DFT results

CaAl2Si2O8 in P21; DFT (r2SCAN) (remark: signs depend on the cell's orientation); second-harmonic generation coefficient d23 0.11 pm/V; second-harmonic generation coefficient d16 -0.10 pm/V; second-harmonic generation coefficient d22 -0.06 pm/V; second-harmonic generation coefficient d14 0.02 pm/V